Calculated properties

| formula | symmetry | functional | result |
|---|---|---|---|
| BaAgAl2Sn | I4mm | r2SCAN | field gradient Vzz (Al) 1.76 ×10²¹ V/m²; field gradient's asymmetry (Al) 0.93; quadrupole coupling size (Al) 6.23 MHz; highest NQR line (Al) 1.67 MHz; field gradient Vzz (Sn) -3.19 ×10²¹ V/m²; field gradient's asymmetry (Sn) 0.00 |
| V5CrGe2 | P-4m2 | r2SCAN | field gradient Vzz (Cr) 1.09 ×10²¹ V/m²; field gradient's asymmetry (Cr) 0.00; quadrupole coupling size (Cr) 3.95 MHz; highest NQR line (Cr) 1.97 MHz; field gradient Vzz (Ge) 1.16 ×10²¹ V/m²; field gradient's asymmetry (Ge) 0.65 |
| Ba₂Pd₂In | Fdd2 | r2SCAN | field gradient Vzz (Ba) -10.6 ×10²¹ V/m²; field gradient's asymmetry (Ba) 0.64; quadrupole coupling size (Ba) 60.4 MHz; highest NQR line (Ba) 32.2 MHz; field gradient Vzz (Pd) -9.43 ×10²¹ V/m²; field gradient's asymmetry (Pd) 0.79 |
| Zr₄MnN₂ | Cmcm | r2SCAN | field gradient Vzz (Mn) 2.27 ×10²¹ V/m²; field gradient's asymmetry (Mn) 0.20; quadrupole coupling size (Mn) 18.1 MHz; highest NQR line (Mn) 5.40 MHz; field gradient Vzz (N) 0.54 ×10²¹ V/m²; field gradient's asymmetry (N) 0.78 |
| Mn₂Pt₅Ga | Pbam | r2SCAN | field gradient Vzz (Mn) 1.21 ×10²¹ V/m²; field gradient's asymmetry (Mn) 0.70; quadrupole coupling size (Mn) 9.64 MHz; highest NQR line (Mn) 2.68 MHz; field gradient Vzz (Ga) 4.74 ×10²¹ V/m²; field gradient's asymmetry (Ga) 0.05 |
| C₁₆H₁₃NO | P-1 | r2SCAN+rVV10 | field gradient Vzz (O) -12.8 ×10²¹ V/m²; field gradient's asymmetry (O) 0.53; quadrupole coupling size (O) 7.92 MHz; highest NQR line (O) 2.26 MHz; field gradient Vzz (N) -6.25 ×10²¹ V/m²; field gradient's asymmetry (N) 0.31 |
| La₆Ga₁₁NbO₂₈ | C2 | r2SCAN | field gradient Vzz (Nb) -5.20 ×10²¹ V/m²; field gradient's asymmetry (Nb) 0.17; quadrupole coupling size (Nb) 40.2 MHz; highest NQR line (Nb) 6.69 MHz |
| VMoNi | P4/nmm | r2SCAN | field gradient Vzz (V) -0.31 ×10²¹ V/m²; field gradient's asymmetry (V) 0.00; quadrupole coupling size (V) 0.392 MHz; highest NQR line (V) 0.084 MHz; field gradient Vzz (Mo) 0.61 ×10²¹ V/m²; field gradient's asymmetry (Mo) 0.00 |